## hexagonal Ga3RuZr2 (space group P63/mmc, #194), point defect Ru_Zr×, calculated in a cell of 36 atoms
HSE06 hybrid DFT results
DOS within ~0.4 eV of E_F: 0.381 states/eV per atom

## rhombohedral Ti8C5O3 (space group R-3m, #166), point defect V_O×, calculated in a cell of 32 atoms
r2SCAN meta-GGA results
DOS within ~0.4 eV of E_F: 0.337 states/eV per atom

## ZrTiNb2Mn8 (space group P3m1)
DFT (PBEsol) results
DOS within ~0.4 eV of E_F: 1.417 states/eV per atom
VRH shear modulus G: 61.70 GPa
E_VRH: 170.8 GPa
highest Gamma-point phonon wavenumber of the calculated cell: 333.4 1/cm
excess enthalpy over a mechanical mixture of P-3m1 ZrNbMn4 and P-3m1 TiNbMn4: 4.204 meV atom⁻¹
Hill-averaged Poisson ratio: 0.384

## cubic Au2ScMg (space group Fm-3m, #225)
GAM results
DOS within ~0.4 eV of E_F: 0.593 states/eV per atom

## PrRu4As12 (space group Im-3), Ir substituting for Ru, 1 in 8
MS0 results
DOS within ~0.4 eV of E_F: 0.474 states/eV per atom
spin polarisation of the electronic states near the Fermi level: 27.13 %
total spin magnetic moment of the cell: 4.117 Bohr magnetons
largest single-site spin moment (m_max): 2.141 Bohr magnetons

## triclinic Pt5LaSb (space group P-1, #2), point defect Sb_Pt× (site 1 of 5), calculated in a cell of 42 atoms
r2SCAN+rVV10 results
DOS within ~0.4 eV of E_F: 0.404 states/eV per atom

## hexagonal Mn2W (space group P63/mmc, #194)
HSE06 hybrid DFT results
DOS within ~0.4 eV of E_F: 0.731 states/eV per atom
VRH shear modulus G: 86.17 GPa
E_VRH: 238.2 GPa
elastic tensor component C11: 453.8 GPa
elastic tensor component C12: 279.5 GPa
elastic tensor component C13: 247.0 GPa

## Ru2O5 (space group C2/c), Cl substituting for O (site 3 of 3), 1 in 20
HSE12 results
DOS within ~0.4 eV of E_F: 0.187 states/eV per atom

## tetragonal ZnAgCr4S8 (space group I-4m2, #119), point defect Ag_Cr×, calculated in a cell of 28 atoms
HSE06 hybrid DFT results
DOS within ~0.4 eV of E_F: 0.257 states/eV per atom
spin polarisation of the electronic states near the Fermi level: 25.84 %
total spin magnetic moment of the cell: 18.4 Bohr magnetons
largest single-site spin moment (m_max): 2.909 Bohr magnetons

## orthorhombic InBaAs (space group Pnma, #62)
rMS-RPBEl results
DOS within ~0.4 eV of E_F: 0.202 states/eV per atom

## orthorhombic InAgSbS4 (space group Imma, #74), point defect P_S (next to 1 Ag, 1 In and 2 Sb), 1 in every 16 substituted
HSE06 hybrid DFT results
remark: doubtful: the cells may differ in a second way, such as a distortion that only some of them made, so their differences needn't come from the stated change
DOS within ~0.4 eV of E_F: 0.162 states/eV per atom

## tetragonal AgPt6Zr (space group P4/mmm, #123), point defect Zn_Pt (next to 4 Ag and 8 Pt), doped with 8.33% zinc
r2SCAN meta-GGA results
DOS within ~0.4 eV of E_F: 0.604 states/eV per atom